DFT results

With PBEsol, we obtain for a neutral W vacancy (next to 2 Mo, 4 Ta and 2 W) in Ta2W3Mo2 (space group C2/m) (28-atom cell, from the pure elements) (remark: doubtful) a formation enthalpy of 3.75 eV.

With PBEsol, we obtain for a neutral vacancy on the Sb sublattice in tetragonal Ca4Sb2S (space group I-42d) (28-atom cell, from the pure elements) a formation enthalpy of 3.49 eV.

With MS1, we obtain for a neutral H self-interstitial in monoclinic H3CuZnO3Cl (space group P21/m) (36-atom cell, from the pure elements) (remark: doubtful: it includes the strain energy of another functional's geometry) a formation enthalpy of 0.85 eV.

Calculations on a neutral Te-on-Se antisite defect in monoclinic Ag2CdSiSeTe3 (space group Cm) (32-atom cell, from the pure elements) with MACE-MPA-0 (machine-learned potential) yield a formation enthalpy of 0.32 eV.

Calculations on a neutral O vacancy in TlCoB2O6 (space group R-3) (30-atom cell, from the pure elements) with r2SCAN yield a formation enthalpy of 4.04 eV.

With r2SCAN+SOC, we obtain for a neutral Hf vacancy (next to 5 Ge, 5 Hf and 5 Ti) in Hf5Ti5Ge6 (space group Amm2) (32-atom cell, from the pure elements) (remark: doubtful: it includes the strain energy of another functional's geometry) a formation enthalpy of 3.21 eV.

With SCAN, we obtain for a neutral vacancy on the Sr sublattice in rhombohedral SrMg2ScAu4 (space group R-3m) (32-atom cell, from the pure elements) (remark: doubtful: it includes the strain energy of another functional's geometry) a formation enthalpy of 3.73 eV.

With HSE06, we obtain for a neutral vacancy on the C sublattice in hexagonal Mn4ZnGaC2 (space group P-6m2) (32-atom cell, from the pure elements) (remark: doubtful: it includes the strain energy of another functional's geometry) a formation enthalpy of -0.53 eV.

With rev-vdW-DF2, we obtain for neutral H at an interstitial site in hexagonal Ti2RuAl3 (space group P63/mmc) (36-atom cell, from the pure elements) (remark: doubtful: it includes the strain energy of another functional's geometry) a formation enthalpy of -0.15 eV.

With PBEsol, we obtain for a neutral Mo-on-Pd antisite defect in cubic MoPd12 (space group Im-3) (26-atom cell, Pd-rich) a formation enthalpy of -0.28 eV.

Calculations on a neutral Se-on-Sn antisite defect (site 2 of 3) in triclinic Sn3PtS4Se4 (space group P1) (24-atom cell, from the pure elements) with OFR2 (remark: doubtful: it includes the strain energy of another functional's geometry) yield a formation enthalpy of 1.94 eV.

Calculations on a neutral vacancy on the Se sublattice in tetragonal Pd7AgSe2 (space group I4/mmm) (30-atom cell, from the pure elements) with SG4 (remark: doubtful: it includes the strain energy of another functional's geometry) yield a formation enthalpy of 2.23 eV.

Calculations on a neutral vacancy on the As sublattice in orthorhombic CaMn2NAs (space group Cmcm) (30-atom cell, from the pure elements) with PBEsol (remark: doubtful) yield a formation enthalpy of 3.63 eV.

Calculations on a neutral S-on-Se antisite defect (6-fold site) in monoclinic Ge8SSe2Te5 (space group Pm) (32-atom cell, from the pure elements) with r2SCAN yield a formation enthalpy of 0.02 eV.

With PBEsol, we obtain for a neutral vacancy on the Se sublattice (site 2 of 5) in trigonal Cd3Zn3SSe5 (space group P3m1) (36-atom cell, from the pure elements) a formation enthalpy of 2.99 eV.

Calculations on a neutral Cu-on-Al antisite defect in monoclinic ZrCuAl2 (space group C2/m) (36-atom cell, from the pure elements) with PET-OMAD-S (machine-learned potential) yield a formation enthalpy of 0.40 eV.

With HSE06, we obtain for a neutral vacancy on the Ti sublattice in tetragonal CaTi2Ga4 (space group I4/mmm) (28-atom cell, from the pure elements) (remark: doubtful: it includes the strain energy of another functional's geometry) a formation enthalpy of 1.80 eV.

With PBEsol, we obtain for a neutral vacancy on the Au sublattice (next to 7 In and 1 Sb) in trigonal Au3In4Sb2 (space group P3m1) (36-atom cell, from the pure elements) a formation enthalpy of 0.95 eV.

Calculations on a neutral B interstitial in Ca6InO8 (space group Fm-3m) (30-atom cell, from the pure elements) with PET-MAD-S 1.6 (machine-learned potential) yield a formation enthalpy of -5.50 eV.

Calculations on a neutral Pt self-interstitial in tetragonal Mg12PtIn3 (space group P4/mmm) (32-atom cell, from the pure elements) with vdW-DF2 (remark: doubtful: it includes the strain energy of another functional's geometry) yield a formation enthalpy of -0.47 eV.

With PBEsol, we obtain for a neutral He interstitial in Mn2FeGa (space group P4/mmm) (32-atom cell, from the pure elements) a formation enthalpy of 4.25 eV.

With HSE06, we obtain for a neutral Zn vacancy (next to 1 Hf, 1 Ni and 12 Zn) in HfNiZn11 (space group P-1) (26-atom cell, from the pure elements) (remark: doubtful: it includes the strain energy of another functional's geometry) a formation enthalpy of 1.17 eV.

Calculations on a neutral Co-on-S antisite defect in orthorhombic cobalt phosphosulfide (space group Pmn21) (24-atom cell, from the pure elements) with MACE-MPA-0 (machine-learned potential) yield a formation enthalpy of 2.46 eV.

With r2SCAN, we obtain for a neutral O interstitial in Hf7ZrN6 (space group Pm) (28-atom cell, from the pure elements) (remark: doubtful) a formation enthalpy of -5.14 eV.